With r²SCAN+rVV10, we obtain for Rb3PbNp3Se8 (R-3m) a mean Bader charge on rubidium atoms of 0.81 e, a mean Bader charge on lead atoms of 0.92 e, a mean Bader charge on neptunium atoms of 1.88 e and a mean Bader charge on selenium atoms of -1.12 e.

With r²SCAN+rVV10, we obtain for triclinic Rb₂HgGa₂Cl₆ (No. 2) a mean Bader charge on rubidium atoms of 0.88 e, a mean Bader charge on mercury atoms of 0.02 e, a mean Bader charge on gallium atoms of 1.13 e and a mean Bader charge on chlorine atoms of -0.67 e.

With r2SCAN, we obtain for hexagonal GdGa₂ (No. 191) a mean Bader charge on gadolinium atoms of 1.51 e and a mean Bader charge on gallium atoms of -0.75 e.

Calculations on Zr6CoS2 (Pnnm) with r2SCAN yield a mean Bader charge on zirconium atoms of 0.89 e, a mean Bader charge on cobalt atoms of -2.12 e and a mean Bader charge on sulfur atoms of -1.61 e.

Calculations on hexagonal TlCaP₃O₉ (No. 188) with r2SCAN yield a mean Bader charge on thallium atoms of 0.87 e, a mean Bader charge on calcium atoms of 1.69 e, a mean Bader charge on phosphorus atoms of 3.88 e and a mean Bader charge on oxygen atoms of -1.58 e.

Calculations on monoclinic KSrMnBr₅ (No. 15) with r²SCAN+U+rVV10 yield a mean Bader charge on potassium atoms of 0.87 e, a mean Bader charge on strontium atoms of 1.59 e, a mean Bader charge on manganese atoms of 1.32 e and a mean Bader charge on bromine atoms of -0.76 e.

Calculations on orthorhombic Cu₂Ga (No. 62) with r2SCAN yield a mean Bader charge on copper atoms of -0.09 e and a mean Bader charge on gallium atoms of 0.18 e.

Calculations on Cs2Rb3Br3F2 (I4/mmm) with r²SCAN+rVV10 yield a mean Bader charge on cesium atoms of 0.87 e, a mean Bader charge on rubidium atoms of 0.86 e, a mean Bader charge on bromine atoms of -0.86 e and a mean Bader charge on fluorine atoms of -0.88 e.

With r2SCAN, we obtain for orthorhombic Y₄Zn₅Si₆ (No. 36) a mean Bader charge on yttrium atoms of 1.65 e, a mean Bader charge on zinc atoms of 0.03 e and a mean Bader charge on silicon atoms of -1.13 e.

Calculations on orthorhombic LuSeBr (No. 59) with r²SCAN+rVV10 yield a mean Bader charge on lutetium atoms of 1.97 e, a mean Bader charge on selenium atoms of -1.28 e and a mean Bader charge on bromine atoms of -0.69 e.

With r2SCAN, we obtain for orthorhombic SrPdZn₄ (No. 51) a mean Bader charge on strontium atoms of 1.35 e, a mean Bader charge on palladium atoms of -0.94 e and a mean Bader charge on zinc atoms of -0.10 e.

With r²SCAN+rVV10, we obtain for monoclinic RbBiGeSe₃ (No. 11) a mean Bader charge on rubidium atoms of 0.81 e, a mean Bader charge on bismuth atoms of 1.19 e, a mean Bader charge on germanium atoms of 0.57 e and a mean Bader charge on selenium atoms of -0.85 e.